Calculated properties

| Crystal | Case | Functional | Remark | Result |
|---|---|---|---|---|
| interstitial O near the interface of HfO2 on Ge(001) | 5.9 Å into the amorphous HfO2 from interface 1, the upper (001) face of Ge against HfO2, bonded to 3 Hf + 1 O at charge 0, bonded to 3 Hf at charge -2 | DFT-HSE06 | one site in one model; includes a wider rearrangement of the stack; the defect moves or rebonds away from this site; its depth differs with its charge; this method missed its lab check | effective correlation energy U (charge -1) -1.64 eV |
| N_O near the Al2O3/GaN(0001) interface | 4.6 Å into the amorphous Al2O3 from interface 2, the N face, (000-1), of GaN against Al2O3, at a site bonded to 3 Al | HISS | one site in one model; the same calculation in HSE06 missed its lab check | effective correlation energy U (charge 0) 0.78 eV |
| a Si vacancy near the interface of Al2O3 on Si(001) | 8.6 Å into the Si from interface 1, the upper (001) face of Si against Al2O3, at a site bonded to 4 Si | DFT-HSE06 | one site in one model; a nearby site is lower; a lower state of another sort isn't counted; this method missed its lab check | effective correlation energy U (charge +1) 0.48 eV |
| interstitial O in amorphous In-Zn oxide (In:Zn = 2:1) | at a site where it rests at charge 0 as a peroxide ion, with O bonded to In at 2.11 Å, In at 2.23 Å, and O bonded to Zn at 1.97 Å, In at 2.20 Å | DFT-r2SCAN | a learned potential made the glass; not checked against measurements, and a related check on crystals missed; a single hole may be bound too weakly; one site in one model; includes a lasting rearrangement of the glass | effective correlation energy U 0.04 eV |